DFT results

Q: What does r²SCAN give for 2H-silver ((11-20)-plane biaxial strain: +2%, cell clamped out of plane)?
A: The mean nearest-neighbour distance is 2.886 Å, the minimum first-shell coordination distance d_min of Ag is 2.886 Å and the maximum distance from Ag to its first-shell neighbors is 2.972 Å.

Task: estimate the r²SCAN result for trigonal TiV2SiC4 (#156) (lattice fixed to that of TiMo2SiC4).
Answer: mean nearest-neighbour distance 1.954 Å and mean distance between the vanadium site and the 4 closest atoms 1.983 Å